DFT results

At the r²SCAN level, LaYIr2B2N2 (P4mm, no. 99) shows a nearest-neighbour bond length d(B–N) of 1.49 Å, a nearest-neighbour bond length d(Ir–B) of 2.19 Å, a nearest-neighbour bond length d(Y–N) of 2.35 Å and a nearest-neighbour bond length d(La–N) of 2.41 Å.
According to r2SCAN+rVV10, ordered HfTe1.5Se0.5 (P-3m1, no. 164) has a nearest-neighbour bond length d(Hf–Se) of 2.69 Å and a nearest-neighbour bond length d(Hf–Te) of 2.88 Å.
At the r²SCAN level, Er2Mg2Ru (I4/mmm, no. 139) shows a nearest-neighbour bond length d(Er–Ru) of 2.88 Å and a Mg–Mg nearest-neighbor distance of 3.07 Å.
According to r²SCAN, Er2NiSn6 (Cmmm) has a nearest-neighbour bond length d(Ni–Sn) of 2.67 Å, a Sn–Sn nearest-neighbor distance of 2.94 Å and a nearest-neighbour bond length d(Er–Sn) of 3.14 Å.
At the r²SCAN level, NaAg2AsS4 (I-42m, no. 121) shows a nearest-neighbour bond length d(As–S) of 2.19 Å, a nearest-neighbour bond length d(Ag–S) of 2.54 Å and a nearest-neighbour bond length d(Na–S) of 2.85 Å.
At the r²SCAN level, RbCeF5 (C2/c, no. 15) shows a nearest-neighbour bond length d(Ce–F) of 2.15 Å and a nearest-neighbour bond length d(Rb–F) of 2.81 Å.
At the r²SCAN level, LaRuGeSi2 (I4mm) shows a nearest-neighbour bond length d(Ru–Si) of 2.36 Å, a nearest-neighbour bond length d(Ru–Ge) of 2.44 Å and a nearest-neighbour bond length d(La–Ge) of 3.13 Å.
According to r²SCAN, Co2Ni2Cu (P-3m1, no. 164) has a Co–Co nearest-neighbor distance of 2.43 Å, a nearest-neighbour bond length d(Co–Ni) of 2.46 Å and a Cu–Cu nearest-neighbor distance of 2.48 Å.